Computed values

Q: What does r2SCAN+D3(BJ) give for neutral Te(Ge) in alpha-GaGeTe (24-site supercell)?
A: The mean outward NN displacement Δr around the defect is 0.307 Å and the maximum displacement of a host atom from its unrelaxed position is 0.346 Å.

Task: estimate the HSEsol result for As1 B2 Sb1(112̄0) surface (P3m1) (d_slab = 5.3 Å) (remark: doubtful: the step to a band edge, which was taken from another method's bands, may not hold here).
Answer: calculated E_g 0.44 eV

Task: estimate the HSE06@PBE result for neutral Si(C) (site 5 of 6) in C6 Si5 Sn1 (P3m1) (36-site supercell).
Answer: calculated widest gap in the density of states around E_F 1.619 eV and calculated energy of the lowest unoccupied state relative to the highest occupied state 1.619 eV

Q: What does LAK give for Bi substituting for Te in Cd2SeTe (Pmn21) (25% Bi)?
A: The calculated energy of the lowest unoccupied state relative to the highest occupied state is 0.000 eV.

Task: estimate the SevenNet-l3i5 (machine-learned potential) result for O3 Sc4 Se3 (R32).
Answer: elastic stiffness coefficient c44 33.83 GPa, frequency of the highest optical mode at Γ in the computed cell 387.2 1/cm, Poisson's ratio (Hill) 0.377, polycrystalline longitudinal elastic wave velocity v_l 5.457 km s⁻¹, speed of sound (shear waves, polycrystal) 2.428 km s⁻¹ and Debye characteristic temperature from elastic data 314.0 K

Q: What does PBE give for Ge(Sb) in Cu1 La1 O1 Sb1 (P4/nmm) (with 25% germanium) (remark: doubtful: the average over energy may be far from the value at the Fermi level itself, and can even change the other way)?
A: The DOS within ~0.4 eV of E_F is 0.355 states/eV per atom.

Q: What does PET-OMat-S (machine-learned potential) give for Hf1 S1 Si1(100) surface (P4/nmm) (d_slab = 5.3 Å)?
A: The surface energy is 1.68 J/m2.

Task: estimate the PBE result for neutral Va(O) in La2 O6 Ti1 Zn1 (R3̄) (30-site supercell).
Answer: mean outward NN displacement Δr around the defect -0.175 Å and maximum displacement of a host atom from its unrelaxed position 0.652 Å

Task: estimate the PBEsol result for Nb1 O8 V1 W2 (Pmmm) (remark: doubtful).
Answer: calculated E_g 0.00 eV

Q: What does LDA give for Al1 Lu2 O6 Sc1 (R3) (remark: doubtful: it includes the strain energy of another functional's geometry)?
A: The formation energy is -3.67 eV atom⁻¹.

Task: estimate the PBEsol result for Bi2 Fe2 Rb1 (I4/mmm).
Answer: volume per atom 24.4 Å³/atom

Task: estimate the PBEsol result for MgCdGe2As4 (I-4).
Answer: Hill-averaged shear modulus G_H 26.78 GPa, Hill-averaged Young's modulus 69.87 GPa, frequency of the highest optical mode at Γ in the computed cell 292.0 1/cm, energy relative to the composition-weighted average of CdGeAs₂ and MgGeAs₂ in their I4̄2d forms -0.564 meV atom⁻¹, Poisson's ratio (Hill) 0.304 and polycrystalline longitudinal elastic wave velocity v_l 4.424 km s⁻¹

Task: estimate the PET-OMat-S (machine-learned potential) result for MoRu3Si4 (P-6m2).
Answer: Debye characteristic temperature from elastic data 494.4 K

Task: estimate the PBEsol result for neutral Se(S) in Hf3 S2 Se2 Si4 Zr1 (Cm) (relative to the pure elements, supercell of 48 atoms).
Answer: defect formation energy 0.50 eV

Task: estimate the PBE result for the (10-10) surface of dhcp K (P63/mmc) (16.3 Å film).
Answer: average distance from each atom to its closest neighbor 4.634 Å, extent of the slab's atomic coordinates along the surface normal 14.49 Å and minimum nearest-neighbour distance 4.597 Å

Q: What does r2SCAN give for O3-KCrS₂(112̄0) surface (d_slab = 7.2 Å)?
A: The average distance from each atom to its closest neighbor is 2.532 Å, the extent of the slab's atomic coordinates along the surface normal is 6.446 Å and the minimum nearest-neighbour distance is 2.278 Å.